Compound	Space group	Method	E_f [eV per atom]
V16Fe32Al15Si	Im-3m	r2SCAN	-0.27